DFT results

When the aqueous conversion of [Si(C7H4O3)(OH)3]⁻ (trigonal bipyramidal, singlet, ligand bound by 1 carboxyl O and 1 phenolic O) to [Si(C7H5O3)(OH)4]⁻ (trigonal bipyramidal, singlet, ligand bound by 1 phenolic O, protonated at carboxyl O) (balanced by liquid water; ligand, in any protonation state: salicylate) is calculated with PBE0-D3(BJ)/SMD//B3LYP-D4 with no outer waters (remark: not checked against measurements), the standard Gibbs free energy change at 25 °C is 29.3 kJ mol⁻¹. We ran r2SCAN+rVV10 on the reaction SiMe2(NMe2)2 → SiMe2(NMe2)* + NMe2* (SiMe2(NMe2)2 = bis(dimethylamino)dimethylsilane) on hydroxylated m-ZrO2(-111) with 4.5 bridging OH/nm² (slab cell with a surface area of 1.33 nm²) and found that its Si–O separation at the saddle point for the bond that forms is 1.82 Å, its N–Zr separation at the saddle point for the bond that forms is 2.44 Å, its d_TS(Si–N) of the bond cleaved in the reaction is 2.15 Å and its minimum possible magnitude of the transition state's imaginary frequency is 65 cm⁻¹. We ran r2SCAN with semicore states on an In atom (bonded to 5 O at 2.05 to 2.26 Å) in amorphous In-Ga-Zn oxide (In:Ga:Zn = 1:1:2) (defect-free, quenched sample 2) (remark: such values missed their lab check, which had only other elements; a learned potential made the glass) and found that its ¹¹⁵In C_Q is 121 MHz. When a Ga atom (bonded to 4 O; 3.94 Å from the defect) at an O vacancy holding two H (charge +2; as one H on metal and a hydroxyl; the missing O was bonded to 1 In, 1 Ga and 2 Zn; nearest metals Zn at 1.7 Å, Ga at 2.0 Å, Zn at 2.1 Å, In at 3.0 Å and Ga at 3.4 Å) in a-In–Ga–Zn–O with cation ratio In:Ga:Zn = 3:1:2 is calculated with LAK on r2SCAN geometries (remark: such values missed their lab check; a learned potential made the glass; includes a lasting rearrangement of the glass), the gallium-71 quadrupolar coupling C_Q is -18.4 MHz. When an In atom (neighbours O at 2.03, 2.16, 2.28, 2.34 and 2.38 Å; H at 1.87 Å; nearest metal In at 3.17 Å; 1.87 Å from the defect) at interstitial H (charge -1; as H on metal; nearest metals In at 1.9 Å, In at 1.9 Å, Ga at 2.8 Å, Ga at 2.9 Å and In at 3.2 Å) in a-In–Ga–Zn–O with cation ratio In:Ga:Zn = 4:2:3 is calculated with LAK on r2SCAN geometries (remark: such values missed their lab check, which had only other elements; a learned potential made the glass; usually not the lowest form at this charge; the sign means little, as η is near 1), the ¹¹⁵In C_Q is -192 MHz and the EFG tensor asymmetry is 0.93. We ran HISS + transition-state theory with r2SCAN prefactors on H_i in a-In-Ga-Zn-O (In:Ga:Zn = 2:1:3) (model 3 (162 atoms/cell)) (remark: a learned potential made the glass; the activation energy is too high, to judge by measurements) and found that its lg(D / cm² s⁻¹) at 100 °C for q = +1 is -20.0, its lg(D / cm² s⁻¹) at 200 °C for q = +1 is -16.1, its lg(D / cm² s⁻¹) at 300 °C for q = +1 is -13.5 and its lg(D / cm² s⁻¹) at 400 °C for q = +1 is -11.6. We ran PBEsol on CoSi2 in Fm-3m (fluorite-type structure, under a constant hydrostatic pressure of 4 GPa, in shear on (001) along [110], other stresses relaxed, stress and strain counted from the hydrostatic state) and found that its Cauchy shear stress τ under 1.4% shear deformation is 1.39 GPa, its Cauchy shear stress τ under 3.5% shear deformation is 3.45 GPa, its Cauchy shear stress τ under 7% shear deformation is 6.63 GPa and its Cauchy shear stress τ under 10.5% shear deformation is 9.15 GPa. When the reaction C10H23OSi* + H* → C10H24OSi at a full inhibitor layer of (dimethylamino)dimethyl(octyl)silane (bound by SiMe2(nOct)(NMe2) + H* → SiC10H23* + C2H7N; 2.7 per nm²) on a-Al2O3 slab with 7.2 surface OH per nm² (slab cell with a surface area of 1.11 nm²) is calculated with transition-state theory on rev-vdW-DF2//r2SCAN+rVV10 (remark: r2SCAN+rVV10 missed its lab check on layers' densities and losses; crowded by its periodic images; one patch of a glass that a learned potential made; the slab has a lower form), the Arrhenius activation energy of the forward reaction at 250 °C is 0.22 eV, the 250 °C rate constant in the forward direction, as log10(k/s⁻¹) is 10.9 and the decadic logarithm of the reverse reaction rate constant, k in s⁻¹, at 250 °C is 12.2.